1. ordered In0.5Al0.5S [I4/mcm]: OFR2 average DOS within approximately ±0.2 eV of the Fermi level 0.053 states/eV per atom